DFT results

zinc tin phosphide [P-4m2, #115], neutral phosphorus antisite on the zinc site, pure-element reservoirs, 32-atom supercell / SevenNet-l3i5 (machine-learned potential) / formation energy E_f 1.49 eV
awaruite (FeNi3), neutral nickel vacancy, 32-atom simulation cell, Ni-rich chemical potentials / PET-OMat-S (machine-learned potential) / formation energy E_f 1.76 eV
Ba2LiO6Os [Fm-3m, #225], neutral hydrogen at an interstitial site, pure-element reservoirs, 30-atom supercell / LDA / formation energy E_f -0.57 eV
ordered Mg0.5Cd0.5S [P3m1, #156], neutral cadmium vacancy, pure-element reservoirs, 36-atom supercell / PET-OMat-S (machine-learned potential) / formation energy E_f 4.02 eV
Si6Ge5Sn [P3m1], neutral Sn interstitial, 36-atom cell, from the pure elements / PBE / formation energy E_f 2.78 eV
ordered ZnS0.5Te0.5 [R3m, #160], neutral sulfur antisite on the tellurium site, pure-element reservoirs, 28-atom supercell / PET-MAD-S 1.6 (machine-learned potential) / formation energy E_f -0.97 eV
Mg3CdCu8 [P-4m2], neutral Mg vacancy (next to 12 Cu and 4 Mg), 24-atom cell, from the pure elements / r2SCAN / formation energy E_f 1.67 eV
cobalt disilicide [R-3m, #166], neutral cobalt antisite on the silicon site, 24-atom supercell at -2.25% equibiaxial strain parallel to (111), Si-rich growth conditions / PET-OMat-S (machine-learned potential) / formation energy E_f 2.11 eV
SnGeSi [P3m1], neutral Ge vacancy (next to 4 Si), 24-atom cell, from the pure elements / SevenNet-l3i5 (machine-learned potential) / formation energy E_f 1.26 eV
MoWS4 [P-6m2], neutral O interstitial, 24-atom cell, from the pure elements / r²SCAN+D3(BJ) / formation energy E_f 1.69 eV
CGe3Si4 [Amm2, #38], neutral carbon antisite on the silicon site (next to 2 C), pure-element reservoirs, 32-atom supercell / PET-MAD-S 1.6 (machine-learned potential) / formation energy E_f 3.72 eV
MoSi2-type CuHf2 [I4/mmm, #139], neutral hydrogen at an interstitial site, 27-atom supercell at -0.8% equibiaxial strain parallel to (001), Cu-rich growth conditions / PET-OMAD-S (machine-learned potential) / formation energy E_f -0.54 eV
ordered Hf0.25Zr0.75O2 [I-42m, #121], neutral zirconium self-interstitial, pure-element reservoirs, 24-atom supercell / PW91 (remark: doubtful: it includes the strain energy of another functional's geometry) / formation energy E_f 3.66 eV
As2Ge2Te5 [P-3m1, #164], neutral arsenic vacancy, pure-element reservoirs, 36-atom supercell / rVV10 (remark: doubtful) / formation energy E_f 0.46 eV
WMoSe2S2 [P-6m2], neutral Se-on-W antisite, 24-atom cell, from the pure elements / MACE-MPA-0 (machine-learned potential) (remark: doubtful: it includes the strain energy of another functional's geometry) / formation energy E_f 4.96 eV
ordered AlP0.75As0.25 [R3m, #160], neutral phosphorus vacancy (site 1 of 3), pure-element reservoirs, 32-atom supercell / MACE-MPA-0 (machine-learned potential) / formation energy E_f 3.58 eV
Al3Pt2 [P-3m1, #164], neutral platinum self-interstitial, 30-atom simulation cell, Al-rich chemical potentials / r2SCAN / formation energy E_f 2.58 eV
ordered Sn0.125Si0.875 [P-43m, #215], neutral tin vacancy, 64-atom simulation cell, Sn-rich chemical potentials / MACE-MPA-0 (machine-learned potential) / formation energy E_f 1.85 eV
PdSSe [P21/c, #14], neutral sulfur vacancy, pure-element reservoirs, 24-atom supercell / MACE-MPA-0 (machine-learned potential) (remark: doubtful: it relaxed to a cell whose proportions differ from the given one's by over 8%) / formation energy E_f 2.09 eV
MoWSe4 [P-6m2], neutral Se vacancy (next to 3 Mo), 24-atom cell, from the pure elements / LDA (remark: doubtful: it includes the strain energy of another functional's geometry) / formation energy E_f 3.19 eV
Cr23C6-type B6Ni23, neutral nickel self-interstitial, 29-atom simulation cell, B-rich chemical potentials / PET-OMat-S (machine-learned potential) / formation energy E_f 1.57 eV
full-Heusler GeLiPd2, neutral palladium antisite on the germanium site, pure-element reservoirs, 32-atom supercell / r2SCAN / formation energy E_f 0.92 eV
Al4CuTi [Cmmm, #65], neutral aluminum antisite on the copper site, pure-element reservoirs, 24-atom supercell / PBE / formation energy E_f 0.71 eV
ordered Ga0.75Al0.25As [P1, #1], neutral arsenic antisite on the gallium site (site 2 of 3), 32-atom supercell under +1% (001) biaxial strain ({311} of the parent cubic lattice), pure-element chemical potentials / r²SCAN+D4 (remark: doubtful: it includes the strain energy of another functional's geometry) / formation energy E_f 2.34 eV
molybdenum mononitride [P63/mmc, #194], neutral molybdenum vacancy (site 2 of 2), 32-atom simulation cell, Mo-rich chemical potentials / SevenNet-0 (machine-learned potential) / formation energy E_f 1.02 eV
Al4RhRu3 [Im-3m, #229], neutral aluminum vacancy, pure-element reservoirs, 32-atom supercell / vdW-DF-cx (remark: doubtful: it includes the strain energy of another functional's geometry) / formation energy E_f 4.48 eV
Pb3STe2 [I4/mmm, #139], neutral lead vacancy (next to 4 S and 2 Te), pure-element reservoirs, 30-atom supercell / r2SCAN (remark: doubtful: it includes the strain energy of another functional's geometry) / formation energy E_f 1.52 eV
AsGa3N2 [Cmc21, #36], neutral gallium vacancy (3-fold site), pure-element reservoirs, 36-atom supercell / r2SCAN / formation energy E_f 4.97 eV
ordered W0.75Mo0.25Si2 [Cmmm, #65], neutral molybdenum antisite on the tungsten site (site 1 of 2), pure-element reservoirs, 36-atom supercell / PBE / formation energy E_f -0.47 eV
Cd2Zn3S4Se [Cm], neutral Zn-on-Cd antisite (site 2 of 2), 30-atom cell, from the pure elements / PET-OMat-S (machine-learned potential) / formation energy E_f -0.41 eV
As2GaIn4P3 [Cm, #8], neutral gallium antisite on the phosphorus site (site 2 of 3), pure-element reservoirs, 30-atom supercell / PBEsol+D3(BJ) (remark: doubtful: it includes the strain energy of another functional's geometry) / formation energy E_f 2.08 eV
orthorhombic magnesium silicon nitride, neutral nitrogen vacancy (site 1 of 2), pure-element reservoirs, 32-atom supercell / PBE / formation energy E_f 5.26 eV